Computed values

* O$_7$Si$_2$SnZr [C2], on the lattice of SnZrGe2O7: HSE06+BSE refractive index at 589 nm with excitons 2.154
* ScGaAl2N4 [Cmmm], +2.4% uniaxial strain along [100], other dimensions held: HSE06+BSE refractive index at 589 nm with excitons 2.583
* AlBGa$_2$N$_4$ [P-42m], +2.25% shear strain between [100] and [001]: HSE06+BSE refractive index at 589 nm with excitons 2.404
* BaBi2ZrO6 [R-3], at 1.5 GPa: HSE06+BSE refractive index at 589 nm with excitons 2.356
* MgO$_3$Si post-perovskite [Cmcm]: HSE06+BSE refractive index at 589 nm with excitons 1.851 [expt.: MgO3Si (clinoenstatite): refractive index 1.66 (at 589 nm, single listed index)]
* MgAl2O4 spinel [Fd-3m], -0.8% uniaxial strain along [110]: HSE06+BSE refractive index at 589 nm with excitons 1.774 [expt.: unstrained MgAl2O4 (spinel, Fd-3m): refractive index 1.718 (isotropic)]
* GeHfO$_4$ [Cmmm]: HSE06+BSE refractive index at 589 nm with excitons 2.089
* GeO$_8$Si$_2$Sn [Cmmm]: HSE06+BSE refractive index at 589 nm with excitons 1.940
* BrCd$_2$ClF$_4$Rb$_2$ [I4mm]: HSE06+BSE refractive index at 589 nm with excitons 1.726
* Rb2Li2ThO4 [C2/m]: HSE06+BSE refractive index at 589 nm with excitons 1.913
* InZnF3 [Pm-3m]: G0W0+BSE refractive index at 589 nm with excitons 1.973
* BrCaNSr [P6$_3$mc], on the lattice of SrCaNI: G0W0+BSE (remark: doubtful: the result may have an error that comes from the set-up or the analysis) refractive index at 589 nm with excitons 2.351
* Al$_2$HfO$_6$Zn [R3]: G0W0+BSE refractive index at 589 nm with excitons 1.966
* ZrGeO4 [I41/a], +3% biaxial strain in the (001) plane: HSE06+BSE refractive index at 589 nm with excitons 2.222
* Be$_2$CdMgSe$_4$ [I-4]: HSE06+BSE refractive index at 589 nm with excitons 2.679
* K2NiF4-type Ca$_2$O$_4$Si, +1.6% uniaxial strain along [110]: HSE06+BSE refractive index at 589 nm with excitons 1.964 [expt.: unstrained Ca2O4Si (β (larnite), P21/c): refractive index 1.715 (at 589 nm)]
* HfO$_8$Zr$_3$ [I-42m]: HSE06+BSE refractive index at 589 nm with excitons 2.289
* MgO$_2$Zn [P-6m2]: HSE06+BSE refractive index at 589 nm with excitons 1.991
* Al$_3$CN$_3$Si [Pm]: HSE06+BSE refractive index at 589 nm with excitons 2.275
* pyrochlore Lu$_2$O$_7$Ti$_2$ [Fd-3m], at 1.5 GPa: HSE06+BSE refractive index at 589 nm with excitons 2.428
* wolframite-type GaTaO4 [P2/c], +2.4% biaxial strain in the (001) plane: G0W0+BSE refractive index at 589 nm with excitons 2.192
* γ′-GaSe [R-3m], -4.5% biaxial strain in the (0001) plane: HSE06+BSE refractive index at 589 nm with excitons 2.972 [expt.: unstrained GaSe (phase not stated): refractive index 2.94 (at 589 nm)]
* BrLuS [Pmmn], on the lattice of TbSBr: HSE06+BSE refractive index at 589 nm with excitons 2.398
* CdHfO$_3$ [R-3], +2.4% biaxial strain in the (10-10) plane: HSE06+BSE refractive index at 589 nm with excitons 2.207
* Ba$_2$CaSe$_3$ [P-3m1]: HSE06+BSE refractive index at 589 nm with excitons 2.611
* FrBaF3 [R3c]: HSE06+BSE refractive index at 589 nm with excitons 1.610
* 8H-CSi, +3% uniaxial strain along [0001], other dimensions held: HSE06+BSE refractive index at 589 nm with excitons 2.750 [expt.: unstrained CSi (wurtzite, P63mc): refractive index 2.654]
* GeO$_4$Sr$_2$ [I4/mmm], +2% biaxial strain in the (001) plane: HSE06+BSE refractive index at 589 nm with excitons 2.052
* MgO [P3m1], +1.2% shear strain between [1-100] and [11-20]: HSE06+BSE refractive index at 589 nm with excitons 1.792 [expt.: unstrained MgO (Fm-3m): refractive index 1.736 (visible spectrum)]
* AgYO2 [P63/mmc]: HSE06+BSE refractive index at 589 nm with excitons 2.326
* Al$_2$GeMgN$_4$ [I-42m], +3% biaxial strain in the (100) plane: HSE06+BSE refractive index at 589 nm with excitons 2.311
* Br$_4$LiNaSr [Cm], at 1 GPa: HSE06+BSE refractive index at 589 nm with excitons 1.907